Computed values

MoP [#225]
functional: RPA@r2SCAN
total energy with respect to the WC structure type: 672.6 meV atom⁻¹